Ca5V3O12Cl (P63/m) was studied in DFT-r2SCAN, where its mean Bader charge (Ca) equals 1.64 e, its mean Bader charge (V) equals 2.24 e, its mean Bader charge (O) equals -1.17 e and its mean Bader charge (Cl) equals -0.84 e.
Within DFT-r2SCAN, monoclinic AlH2P3O10 (P21/c) is found to have a mean Bader charge (Al) of 2.63 e, a mean Bader charge (H) of 0.67 e, a mean Bader charge (P) of 3.90 e and a mean Bader charge (O) of -1.57 e.
Within DFT-r2SCAN, full-Heusler Ga2RhLi is found to have a mean Bader charge (Li) of 0.85 e, a mean Bader charge (Rh) of -1.21 e and a mean Bader charge (Ga) of 0.18 e.
Within r²SCAN+rVV10, Sr6Pd2Cu (C2/m) is found to have a mean Bader charge (Sr) of 0.98 e, a mean Bader charge (Pd) of -2.04 e and a mean Bader charge (Cu) of -1.81 e.
Ag4Au5In (P4/mmm) was studied in DFT-r2SCAN, where its mean Bader charge (Ag) equals 0.22 e, its mean Bader charge (Au) equals -0.34 e and its mean Bader charge (In) equals 0.83 e.
rhombohedral GdRbS2 (R-3m) was studied in r²SCAN+rVV10, where its mean Bader charge (Rb) equals 0.80 e, its mean Bader charge (Gd) equals 1.94 e and its mean Bader charge (S) equals -1.37 e.
Within DFT-r2SCAN, rhombohedral ZnCo8Zr3 (R3m) is found to have a mean Bader charge (Zr) of 1.48 e, a mean Bader charge (Co) of -0.55 e and a mean Bader charge (Zn) of 0.00 e.
orthorhombic In16Pt7Dy2 (Cmmm) was studied in DFT-r2SCAN, where its mean Bader charge (Dy) equals 1.59 e, its mean Bader charge (Pt) equals -1.43 e and its mean Bader charge (In) equals 0.43 e.